Calculated properties

| Formula | Symmetry | System | Theory | Remark | Result | experiment |
|---|---|---|---|---|---|---|
| GaCuZr | Pnma, orthorhombic | (010) facet, 4.1 Å film | r²SCAN+rVV10 | - | average DOS within approximately ±0.2 eV of the Fermi level 0.815 states/eV per atom | - |
| InGaPAs | P2221 | Sb substituting for As, 1 in 8 | DFT (r2SCAN) | - | lattice parameter a 5.797 Å; lattice parameter b 5.846 Å; c 5.790 Å; avg. dopant–NN distance (4 neighbors) 2.673 Å; change in average atomic volume 1.481 % | - |
| double perovskite AlLiK2H6 | - | cobalt-for-lithium substitution (CoLi), 1 in 4 | PBEsol+SOC | - | total spin moment per cell 1.998 μB; largest local magnetic moment (spin contribution) 1.711 μB; largest magnitude of the atomic orbital moment μL 0.136 μB | - |
| Tl2Li3Br5 | C2/m, monoclinic | neutral bromine vacancy (VBr) (site 3 of 3), 30-atom cell | r²SCAN+rVV10 | - | total spin moment per cell 1 μB; largest local magnetic moment (spin contribution) 0.099 μB | - |
| Mn3Ta2Ge | R-3m, rhombohedral | neutral manganese vacancy (VMn), 24-atom cell | hybrid DFT (HSE06) | - | average DOS within approximately ±0.4 eV of the Fermi level 0.578 states/eV per atom; spin polarization near the Fermi level 8.60 %; total spin moment per cell 25.8 μB; largest local magnetic moment (spin contribution) 3.508 μB | - |
| ordered Ga0.5Al0.5Sb | Pca21, orthorhombic | (100) facet, 15.0 Å film | DFT (r2SCAN) | - | calculated lowest direct bandgap 0.569 eV | - |
| Al3Ag4 | R3, rhombohedral | - | DFT (r2SCAN) | - | atomic volume 16.4 Å^3/atom | - |
| Ti2CeO6 | P-31m, trigonal | - | hybrid DFT (HSE06) | - | calculated largest energy gap near the Fermi level 3.433 eV; calculated energy gap between occupied and unoccupied states 3.433 eV | Ti2CeO6 (C2/m): band gap = 2.7 eV |
| Zn6HgTe7 | P1, triclinic | neutral zinc on the tellurium site (ZnTe) (site 6 of 7), 28-atom cell | DSH | - | calculated largest energy gap near the Fermi level 0.779 eV; calculated energy gap between occupied and unoccupied states 0.779 eV | - |
| CsNa2Bi | P-3m1 | - | hybrid DFT (HSE06) | - | lattice parameter a 5.607 Å; c 11.75 Å; crystallographic density Dx 4.026 g/cm³; nearest-neighbor distance averaged over all atoms 3.359 Å; minimum nearest-neighbour distance 3.211 Å | - |
| Mo3B2 | P4/mbm | Li substituting for Mo (12-fold site), 1 in 18 | DFT (r2SCAN) | doubtful | substitution energy -0.20 eV | - |
| Ga3V4Ta | Immm, orthorhombic | (100) facet, 8.5 Å film | DFT (r2SCAN) | - | average DOS within approximately ±0.2 eV of the Fermi level 0.684 states/eV per atom | - |
| YbCr2Si2 | I4/mmm | (100) surface, 3.7 Å film | DFT (PBEsol) | doubtful | average DOS within approximately ±0.2 eV of the Fermi level 1.556 states/eV per atom | - |
| arsenopyrite-type iridium dinitride | - | ruthenium-for-iridium substitution (RuIr), 1 in 12 | DFT (PBEsol) | doubtful: the cell isn't fully relaxed | substitution energy 0.06 eV | - |
| ordered MgZr0.5Ti0.5 | - | thin (110)-oriented layer, about 8 Å thick | PBEsol+DMFT | - | calculated Eg 0.00 eV | - |
| NiW2B2 | Immm, orthorhombic | sulfur-for-boron substitution (SB), 1 in 14 | DFT (r2SCAN) | - | substitution energy 3.35 eV | - |
| HgAg2GeS2Se2 | C2, monoclinic | aluminum-for-mercury substitution (AlHg), 1 in 4 | r²SCAN+rVV10 | doubtful | total spin moment per cell 0.232 μB; largest local magnetic moment (spin contribution) 0.021 μB | - |
| magnesium hafnate (MgHfO3) | R-3, rhombohedral | (10-11) facet, 4.4 Å film | r²SCAN+D3(BJ) | - | electron affinity 1.17 eV | - |
| Ca2NI | P63/mmc, hexagonal | - | DFT (LDA) | - | calculated largest energy gap near the Fermi level 2.246 eV; calculated energy gap between occupied and unoccupied states 2.246 eV | - |
| Fr3OI | P63/mmc, hexagonal | (10-10) facet, 7.0 Å film | DFT (PBEsol) | - | electron affinity 1.79 eV | - |
| SnZrSe4 | - | 2D sheet | HISS | - | calculated largest energy gap near the Fermi level 1.873 eV; calculated energy gap between occupied and unoccupied states 1.873 eV | - |
| RhRuTi2 | Fm-3m, cubic | (110) facet, 8.6 Å film | vdW-DF3-opt1 | - | average DOS within approximately ±0.2 eV of the Fermi level 0.686 states/eV per atom | - |
| K2VBr6 | C2/m | - | hybrid DFT (HSE06) | - | minimum nearest-neighbour distance 2.433 Å | - |
| strontium metasilicate (SrSiO3) | Pna21, orthorhombic | - | DD-PBE0 | - | calculated largest energy gap near the Fermi level 8.373 eV; calculated energy gap between occupied and unoccupied states 8.373 eV | - |
| AgCsSiAs2 | C2/m, monoclinic | neutral silver vacancy (VAg), 30-atom cell | hybrid DFT (HSE06) | doubtful | total spin moment per cell 1 μB | - |
| TlO3Cl | R3m, rhombohedral | - | rVV10 | - | electron effective mass m* 0.63 m₀ | - |
| BaAs3 | P21/c, monoclinic | (010) facet, 11.7 Å film | rev-vdW-DF2 | doubtful: it includes the strain energy of another functional's geometry | surface energy per unit area 0.57 J m-2 | - |
| MoW2 | Cmcm, orthorhombic | - | DFT (LDA) | - | average DOS within approximately ±0.2 eV of the Fermi level 0.516 states/eV per atom | - |
| Pd3AgCa3Sr | Pmm2, orthorhombic | - | MACE-MPA-0 (machine-learned potential) | - | Voigt–Reuss–Hill shear modulus 18.49 GPa; Hill Young's modulus EH 48.72 GPa; highest zone-center phonon frequency of the computed cell 182.6 cm⁻¹; alloy formation enthalpy from the P4/mmm parent compounds SrCa3Pd4 and SrCa3Ag4 0.549 meV per atom; VRH Poisson's ratio 0.317; isotropic aggregate VP 3.533 km/s | - |
| Zn2Pt2La | I4/mmm, tetragonal | (100) facet, 6.0 Å film | hybrid DFT (HSE06) | doubtful | work function Φ 3.73 eV | - |
| ZnCr4C2P | P-6m2, hexagonal | (11-20) facet, 5.7 Å film | DFT (PBEsol) | - | work function Φ 4.42 eV | - |
| CuSrF4 | I4/mcm, tetragonal | - | vdW-DF-C09 | - | largest local magnetic moment (spin contribution) 0.000 μB | - |